Simulation summary

Crystal, Space group, Case, Functional, Remark, Result
CaIn2S4 (calcium indium sulfide), Cccm, "In(S), crystallographic site 8l, atomic coordinates 0.21, 0.93, 0", r2SCAN with HSE06 band edges, further charges may be stable, trap level E_t − E_v (3-/1-) 2.98 eV; trap depth E_c − E_t (3-/1-) 0.13 eV
GeO (germanium monoxide), Pca21, Ga(Ge), HSE06, further charges may be stable, trap level E_t − E_v (1-/0) 0.86 eV; trap depth E_c − E_t (1-/0) 1.86 eV